| Compound | Space group | System | Theory | Result |
|---|---|---|---|---|
| Ta2VC3 | Immm | +1.5% biaxial strain in the (100) plane, other dimensions held | LDA | density of states within about 0.2 eV of the Fermi level 0.433 states/eV per atom; mean in-plane stress, positive in tension 11.66 GPa |
| ZrTiN2 | R-3m | - | PBEsol | density of states within about 0.2 eV of the Fermi level 0.386 states/eV per atom; mean Fermi velocity 6.854 10⁵ m/s |
| intermetallic Ni3Cu3Al2 | R-3m, no. 166 | - | PBE | density of states within about 0.2 eV of the Fermi level 0.522 states/eV per atom |
| A15 Nb3Pt | - | ε_biax = +2% in the (001) plane | PBEsol | density of states within about 0.2 eV of the Fermi level 1.238 states/eV per atom; energy relative to the unstrained cell 18.22 meV/atom; mean in-plane stress, positive in tension 8.466 GPa |
| NbMoS4 (niobium molybdenum sulfide) | P-6m2, no. 187 | uniaxially strained by +1% along [11-20], zero transverse strain | LDA | density of states within about 0.2 eV of the Fermi level 0.439 states/eV per atom |
| Hf4ZrN5 | I4/mmm | -2% biaxial strain in the (001) plane | LDA | density of states within about 0.2 eV of the Fermi level 0.285 states/eV per atom; mean in-plane stress, positive in tension -17.14 GPa |
| cubic ZrN | - | ε_biax = +3% in the (001) plane | PBEsol | density of states within about 0.2 eV of the Fermi level 0.342 states/eV per atom; mean Fermi velocity 9.791 10⁵ m/s; energy relative to the unstrained cell 38.58 meV/atom; mean in-plane stress, positive in tension 16.16 GPa |
| intermetallic CoCu | Cmmm, no. 65 | - | r2SCAN | density of states within about 0.2 eV of the Fermi level 0.638 states/eV per atom; mean Fermi velocity 4.523 10⁵ m/s; spin polarisation near the Fermi level -57.40 %; largest spin moment on one atom 1.875 μB |
| intermetallic HfW | Pm-3m, no. 221 | ε_biax = +0.8% in the (110) plane | PBEsol | density of states within about 0.2 eV of the Fermi level 1.540 states/eV per atom; mean Fermi velocity 5.085 10⁵ m/s; energy relative to the unstrained cell 2.026 meV/atom; mean in-plane stress, positive in tension 2.203 GPa |
| Sr2Ir2O5 (strontium iridium oxide) | P4/mmm, no. 123 | - | LAK | density of states within about 0.2 eV of the Fermi level 0.294 states/eV per atom; spin polarisation near the Fermi level -77.53 %; largest spin moment on one atom 0.959 μB |
| Co3Cu3Sn2 | Pmm2 | -2.25% uniaxial strain along [010] | PBEsol | density of states within about 0.2 eV of the Fermi level 0.933 states/eV per atom; spin polarisation near the Fermi level -45.29 %; largest spin moment on one atom 0.924 μB; energy relative to the unstrained cell 3.564 meV/atom; uniaxial stress, positive in tension -3.617 GPa |
| TaWC2 (tantalum tungsten carbide) | R-3m, no. 166 | - | LAK | density of states within about 0.2 eV of the Fermi level 0.342 states/eV per atom; mean Fermi velocity 8.075 10⁵ m/s |